Calculated properties

According to HSE06, FePd3Au(001) surface (#15) (9.0 Å thin film) has a density of states within about 0.2 eV of the Fermi level of 0.200 states/eV per atom, a spin polarisation near the Fermi level of -9.42 % and a largest spin moment on one atom of 3.658 μB.
At the PBEsol level, the (11-20) surface of Rh3Zn2Sb (P-3m1) (4.3 Å film) shows a density of states within about 0.2 eV of the Fermi level of 0.764 states/eV per atom.
At the vdW-DF-C09 level, the (311) surface of Pd (Fm-3m) (8.2 Å film) shows a density of states within about 0.2 eV of the Fermi level of 2.170 states/eV per atom.
According to PBEsol, Y2RuF2 (#139) has a density of states within about 0.2 eV of the Fermi level of 0.216 states/eV per atom.
At the r²SCAN level, the (100) surface of Pt4In (I4/m) (6.3 Å film) (remark: doubtful) shows a density of states within about 0.2 eV of the Fermi level of 0.926 states/eV per atom.
According to PBEsol, a thin film exposing the (010) face of Ca3Pd (with a thickness of about 10 Å) has a density of states within about 0.2 eV of the Fermi level of 0.678 states/eV per atom.
According to LDA (VWN), RuIrO4(010) surface (#65) (12.6 Å thin film) has a density of states within about 0.2 eV of the Fermi level of 0.570 states/eV per atom.
At the PBEsol level, a thin film exposing the (100) face of Ti2WB2 (thickness: approx. 9 Å, indexing: ordered cell, substitution: Zr for outermost Ti) shows a density of states within about 0.2 eV of the Fermi level of 0.626 states/eV per atom.
At the HSE06 level, Ni3In4(110) surface (#12) (3.9 Å thin film) (remark: doubtful) shows a density of states within about 0.2 eV of the Fermi level of 0.399 states/eV per atom.
At the HSE06 level, Ca4PtAu(101) surface (#123) (12.1 Å thin film) shows a density of states within about 0.2 eV of the Fermi level of 0.300 states/eV per atom.
At the r2SCAN+rVV10 level, TiV5(110) surface (#12) (3.6 Å thin film) shows a density of states within about 0.2 eV of the Fermi level of 1.744 states/eV per atom.
According to SOGGA, a (110) film of VIr8 (about 11 Å thick ({100} on the underlying cubic axes), with Rh for the outermost Ir) has a density of states within about 0.2 eV of the Fermi level of 1.164 states/eV per atom.